First-principles data

| compound | space group | system | method | remark | result |
|---|---|---|---|---|---|
| ZnHfO3 | R-3 | (0001) surface, on: cation | r2SCAN meta-GGA | - | adsorption energy of H2O on a metal or metalloid ion -0.76 eV; adsorption energy of NH3 on a metal or metalloid ion -1.04 eV; adsorption energy of H2O on a metal or metalloid ion less that of NH3 0.29 eV |
| WV2Hf2O12(010) | #60 | on: cation | r2SCAN meta-GGA | - | adsorption energy of H2O on a metal or metalloid ion -1.18 eV; adsorption energy of NH3 on a metal or metalloid ion -1.53 eV; adsorption energy of H2O on a metal or metalloid ion less that of NH3 0.35 eV |
| ilmenite-type zinc metatitanate(0001) | #148 | on: cation, u: Ti 0 | r2SCAN+U with 0 eV on Ti | - | adsorption energy of H2O on a metal or metalloid ion -0.82 eV; adsorption energy of NH3 on a metal or metalloid ion -1.10 eV; adsorption energy of H2O on a metal or metalloid ion less that of NH3 0.28 eV |
| titanium(III) oxide (Ti2O3) | #15 | (10-1) slab, on: cation, u: Ti 0.7 | r2SCAN+U with 0.7 eV on Ti | - | adsorption energy of H2O on a metal or metalloid ion -1.08 eV |
| MnGeO4(110) | #65 | on: cation | r2SCAN meta-GGA | with the H2O split | adsorption energy of H2O on a metal or metalloid ion -1.73 eV; adsorption energy of H2O on a metal or metalloid ion less that of NH3 -0.33 eV |
| PtYSbO6(10-12) | #163 | on: cation | r2SCAN meta-GGA | - | adsorption energy of H2O on a metal or metalloid ion -1.66 eV; adsorption energy of NH3 on a metal or metalloid ion -2.43 eV; adsorption energy of H2O on a metal or metalloid ion less that of NH3 0.78 eV |
| PtMoO4 | C2/c | (111) surface, on: cation | r2SCAN meta-GGA | - | adsorption energy of H2O on a metal or metalloid ion -2.17 eV; adsorption energy of NH3 on a metal or metalloid ion -3.01 eV; adsorption energy of H2O on a metal or metalloid ion less that of NH3 0.83 eV |
| cobaltic oxide (Co2O3) | #167 | (01-12) slab, on: cation | r2SCAN+U | - | adsorption energy of H2O on a metal or metalloid ion -1.18 eV; adsorption energy of NH3 on a metal or metalloid ion -1.57 eV; adsorption energy of H2O on a metal or metalloid ion less that of NH3 0.39 eV |
| MgCoSnO4 | Imma | (110) surface | r2SCAN meta-GGA | - | adsorption energy of H2O on a metal or metalloid ion -1.24 eV; adsorption energy of CO on a metal or metalloid ion -1.07 eV; adsorption energy of CO on a metal or metalloid ion less that of H2O 0.17 eV |
| Cu2Ni4Te3O12(001) | #2 | - | r2SCAN+U | - | adsorption energy of H2O on a metal or metalloid ion -0.93 eV; adsorption energy of NH3 on a metal or metalloid ion -1.52 eV |
| CuVO3 | C2/c | (110) surface | r2SCAN+U | - | adsorption energy of H2O on a metal or metalloid ion -0.49 eV; adsorption energy of CO on a metal or metalloid ion -1.20 eV; adsorption energy of CO on a metal or metalloid ion less that of H2O -0.72 eV |
| ilmenite nickel(II) titanate(10-14) | #148 | on: cation | r2SCAN meta-GGA | with the H2O split | adsorption energy of H2O on a metal or metalloid ion -1.29 eV; adsorption energy of CO on a metal or metalloid ion less that of H2O 0.47 eV |
| Ti2MnO6(110) | #136 | on: cation, u: Mn 0.8 | r2SCAN+U with 0.8 eV on Mn | with the H2O split | adsorption energy of H2O on a metal or metalloid ion -1.58 eV; adsorption energy of H2O on a metal or metalloid ion less that of NH3 0.15 eV |
| γ-tungsten(VI) oxide(001) | - | on: cation | r2SCAN+U | - | adsorption energy of H2O on a metal or metalloid ion -0.99 eV; adsorption energy of NH3 on a metal or metalloid ion -1.28 eV; adsorption energy of H2O on a metal or metalloid ion less that of NH3 0.29 eV |
| copper molybdate-III(001) | #2 | on: cation | r2SCAN+U | - | adsorption energy of H2O on a metal or metalloid ion -1.24 eV; adsorption energy of NH3 on a metal or metalloid ion -1.56 eV; adsorption energy of H2O on a metal or metalloid ion less that of NH3 0.32 eV |
| W3HgBi4O16(100) | #9 | on: cation | r2SCAN meta-GGA | - | adsorption energy of H2O on a metal or metalloid ion -1.08 eV; adsorption energy of NH3 on a metal or metalloid ion -1.28 eV; adsorption energy of H2O on a metal or metalloid ion less that of NH3 0.19 eV |